Simulation summary

tetragonal Ni₉CeSi₂ (I4₁/amd, No. 141) | r²SCAN | Si-site Vzz 2.58 ×10²¹ V/m² | electric field gradient asymmetry η at the silicon nucleus 0.03
monoclinic C₅H₄N₄O (P2₁/c, No. 14) | r2SCAN+rVV10 | density of states effective mass for electrons 5.0 mₑ | Nc at 300 K 2.8e+20 cm⁻³ | gap to the next-higher conduction band 0.00 eV | mh* 7.8 mₑ | DOS effective mass m*_DOS (holes) 8.4 mₑ | VB effective density of states at 300 K 6.1e+20 cm⁻³
monoclinic SnGe₂Se₃ (P2₁/m, No. 11) | r2SCAN+SOC | energy separation of the spin-split valence bands 0.00 meV | linear-in-k valence-band spin-splitting parameter 0.00 eV Å | conduction-electron spin splitting 0.00 meV | k-linear conduction-band spin-splitting coefficient 0.00 eV Å
NiPdO3 (C2/c) | r2SCAN+U (remark: elastically unstable) | C44 65.4 GPa | C55 42.8 GPa | C66 -17.7 GPa | C15 17.4 GPa | C25 25.7 GPa | C35 22.9 GPa
orthorhombic Pb₂AgK (Cmcm, No. 63) | r²SCAN | real permittivity ε′ at 633 nm 1.3 | optical dielectric constant (imaginary part, 633 nm) 20
orthorhombic CeCs₂AsS₃Cl₂ (Pnma, No. 62) | r2SCAN+rVV10 | As-site Vzz -18.7 ×10²¹ V/m² | electric field gradient asymmetry η at the arsenic nucleus 0.01 | modulus of the arsenic nuclear quadrupole coupling e²Qq/h 141 MHz | highest zero-field quadrupole resonance frequency of the As nuclei 70.3 MHz
HfNi3Pt4 (I4/mmm) | r²SCAN | interband contribution to ε2 at 3 eV 17 | interband contribution to ε2 at 5 eV 8.0
monoclinic V₂CdO₆ (C2/m, No. 12) | r²SCAN | bulk-to-shear modulus ratio 1.35 | longitudinal elastic wave velocity (vl) 4.29 km s⁻¹ | transverse speed of sound 2.62 km s⁻¹ | mean acoustic wave velocity 2.90 km s⁻¹ | ΘD 361 K | minimum lattice contribution to the thermal conductivity 0.93 W/m-K